First-principles data

When the gas-phase dissociative electron attachment e⁻ + Hdmamp → CH3C(CH2)(CH3)OH⁻ + NMe2 (parent molecule: 1-dimethylamino-2-methyl-2-propanol) is calculated with B2GP-PLYP-D3(BJ)//ωB97X-D3(BJ) (remark: not checked against measurements), the thermodynamic threshold (T = 0 K) is 2.73 eV.

When the gas-phase dissociative electron attachment e⁻ + HfH(NMe2)2 → Hf(NMe2)2 + H⁻ is calculated with ωB97M-V//ωB97X-D3(BJ) (remark: not checked against measurements), the thermodynamic threshold (T = 0 K) is 2.18 eV.

We ran ωB97M-V//ωB97X-D3(BJ) on the gas-phase dissociative electron attachment e⁻ + SiHMeCl2 → SiHMeCl + Cl⁻ (remark: not checked against measurements) and found that its thermodynamic threshold (T = 0 K) is 1.33 eV.

We ran r2SCAN-D4//ωB97X-D3(BJ) on the gas-phase dissociative electron attachment e⁻ + Hf(NMe2)(OH)2 → Hf(NMe2)(OH) + OH⁻ (remark: not checked against measurements) and found that its thermodynamic threshold (T = 0 K) is 4.24 eV.

We ran PBE0-D3(BJ)//ωB97X-D3(BJ) on the gas-phase dissociative electron attachment e⁻ + Zn(allyl)2 → Zn(allyl)⁻ + allyl (remark: not checked against measurements) and found that its thermodynamic threshold (T = 0 K) is 1.06 eV.

When the gas-phase dissociative ionization e⁻ + Rh(MeCp)(CO)2 → Rh(CO)2⁺ + MeCp + 2 e⁻ is calculated with B2GP-PLYP-D3(BJ)//ωB97X-D3(BJ) (remark: not checked against measurements; a ground state's spin is unsure), the thermodynamic threshold (T = 0 K) is 12.07 eV.

When ion-pair production in the gas phase (e + CoOCl₂ → CoCl₂⁺ + O⁻ + e) is calculated with r2SCAN-D4//ωB97X-D3(BJ) (remark: not checked against measurements), the thermodynamic threshold (T = 0 K) is 11.35 eV.

We ran PBE0-D3(BJ)//ωB97X-D3(BJ) on the gas-phase dissociative electron attachment e⁻ + V(O)Me3 → VMe3 + O⁻ (remark: not checked against measurements) and found that its thermodynamic threshold (T = 0 K) is 4.96 eV.

When the gas-phase dissociative ionization e⁻ + IrCp(CO)(OH2) → IrCp(OH2) + CO⁺ + 2 e⁻ is calculated with r2SCAN-D4//ωB97X-D3(BJ) (remark: not checked against measurements; a ground state's spin is unsure), the thermodynamic threshold (T = 0 K) is 16.98 eV.

When the gas-phase dissociative ionization e⁻ + AsCl2(NEt2) → AsCl(NEt2) + Cl⁺ + 2 e⁻ is calculated with B2GP-PLYP-D3(BJ)//ωB97X-D3(BJ) (remark: not checked against measurements), the thermodynamic threshold (T = 0 K) is 16.15 eV.

When the gas-phase dissociative ionization e⁻ + NHtBu → NtBu + H⁺ + 2 e⁻ (parent molecule: tert-butylaminyl radical) is calculated with ωB97M-V//ωB97X-D3(BJ) (remark: not checked against measurements), the thermodynamic threshold (T = 0 K) is 17.09 eV.

When the gas-phase dissociative ionization e⁻ + GaMe3(PH3) → GaMe3 + PH3⁺ + 2 e⁻ is calculated with r2SCAN-D4//ωB97X-D3(BJ) (remark: not checked against measurements), the thermodynamic threshold (T = 0 K) is 10.01 eV.